gamma′-GaSe / r2SCAN+rVV10 / calculated band gap: 1.29 eV [experiment: GaSe (layered): band gap = 2.05 eV]
CaPtPb (space group Pnma) / r2SCAN / formation energy: -0.80 eV/atom
TiTa5Ir2 (space group P-4m2) / r2SCAN / electron phonon coupling lambda: 0.35 / three lowest branches share of lambda: 12 % / superconducting temperature: 0.11 K / superconducting temperature anisotropic: 0.15 K / superconducting temperature by McMillan's formula: 0.13 K / superconducting temperature by Allen and Dynes formula: 0.13 K
pyrite-type SnN2 / r2SCAN / vibrational free energy (50 K): 84 meV/atom / vibrational free energy (100 K): 83 meV/atom / vibrational free energy (200 K): 77 meV/atom / vibrational free energy (298 K): 64 meV/atom / vibrational free energy (600 K): -5 meV/atom / vibrational free energy (1000 K): -150 meV/atom
RbPd2O3 (space group R-3m), at 300 K / r2SCAN / median speed (heat carriers along the best direction): 1.9 km/s / median lifetime (heat carriers along the best direction): 7.7 ps
BaPtTeO6 (space group P312), at 300 K / r2SCAN / median speed (heat carriers along the worst direction): 1.6 km/s / median lifetime (heat carriers along the worst direction): 19 ps
CaAlSiH (space group P3m1) / r2SCAN / elastic constant (C11): 158 GPa / elastic constant (C12): 49.8 GPa / elastic constant (C13): 23.6 GPa / elastic constant (C33): 68.7 GPa / elastic constant (C44): 38.9 GPa / elastic constant (C14): -13.1 GPa
AgBiO2 (space group P2_1/m), positive charge carriers (holes) / HSE06 + spin-orbit coupling / Seebeck coefficient at 600 K (doping 1e+18 per cm³): 750 μV/K / Seebeck coefficient at 600 K (doping 1e+19 per cm³): 552 μV/K / Seebeck coefficient at 600 K (doping 1e+20 per cm³): 356 μV/K / Seebeck coefficient at 600 K (doping 1e+21 per cm³): 173 μV/K